When BaY2O4 (space group Fd-3m) is calculated with SevenNet-l3i5 (machine-learned potential) (remark: without LO-TO splitting), the top optical phonon is 533 cm-1.
We ran SevenNet-l3i5 (machine-learned potential) on CrIr3 (space group No. 221) (remark: without LO-TO splitting) and found that its top optical phonon is 201 cm-1.